First-principles data

ordered Na0.5Li0.5H2N [Fdd2] by PBEsol (remark: doubtful: the cell and its end members may not have kept one structure) -> enthalpy of mixing ΔH_mix from the Fddd end members NaH2N and LiH2N 14.06 meV/atom
ordered Na0.75Li0.25H2N [C2] by PET-OMAD-S (machine-learned potential) (remark: doubtful: the cell and its end members may not have kept one structure) -> enthalpy of mixing ΔH_mix from the Fddd end members NaH2N and LiH2N 10.41 meV/atom